{"formula": "Cd4OS3", "sg": "Pmn21", "xc": "DFT (r2SCAN)", "ΔE_f [eV per atom]": -0.88}
{"formula": "YHBrI", "sg": "P-3m1, No. 164", "case": "two-dimensional crystal, 1L nanosheet", "xc": "r²SCAN+rVV10", "ΔE_f [eV per atom]": -1.71}
{"formula": "ordered Rb2Al1.5In0.5Ga", "sg": "Imm2, No. 44", "xc": "PET-OMat-S (machine-learned potential)", "ΔE_f [eV per atom]": -0.04}
{"formula": "W3Se2S3Te", "sg": "Cm, No. 8", "xc": "rev-vdW-DF2", "ΔE_f [eV per atom]": -0.66}
{"formula": "BiSb7S12", "sg": "Pm, No. 6", "xc": "MS1", "remark": "doubtful: it includes the strain energy of another functional's geometry", "ΔE_f [eV per atom]": -0.22}
{"formula": "Zr2Rh2Ag", "sg": "P4/mbm, No. 127", "xc": "hybrid DFT (HSE06)", "remark": "doubtful: it includes the strain energy of another functional's geometry", "ΔE_f [eV per atom]": -0.74}
{"formula": "CuHg2GaTeS3", "sg": "Cm, No. 8", "xc": "SevenNet-0 (machine-learned potential)", "ΔE_f [eV per atom]": -0.29}
{"formula": "ordered In0.75Al0.25As0.875Sb0.125", "sg": "P3m1, No. 156", "xc": "optB88-vdW", "remark": "doubtful: it includes the strain energy of another functional's geometry", "ΔE_f [eV per atom]": -0.25}